{"compound": "CCCCC adsorbed on the Si-terminated NiSi₂(111) surface", "method": "RPBE//rev-vdW-DF2", "remark": "the same calculation in rev-vdW-DF2 missed its lab check", "formation energy (against CH4(g) and H2(g)) [eV]": 11.99}
{"compound": "GeCl₄ adsorption complex on clean Mo(110)", "system": "coverage 0.89 per nm², reacted: split into Ge (on Mo) and 4 × Cl (on Mo), 4 Ge-Cl bonds opened", "method": "r²SCAN+rVV10", "shortest bond from adsorbate Ge to surface Mo [Å]": 2.49, "shortest bond from adsorbate Cl to surface Mo [Å]": 2.44}